When tetragonal P42/nmc Hf₀.₅Zr₀.₅O₂ with Ca substituting 3.12% of the cation sites and charge-compensating vacancies on 1.56% of the O sites (coherent with the (111) plane of the polar phase at +2% biaxial strain, in its own most stable orientation, one SQS supercell (Zr₁₆Hf₁₅CaO₆₃)) is calculated with DFT (LDA) (remark: not checked against measurements; the tetragonal cell is distorted, and is tetragonal only on average), the ⟨ε_∞⟩ is 5.27.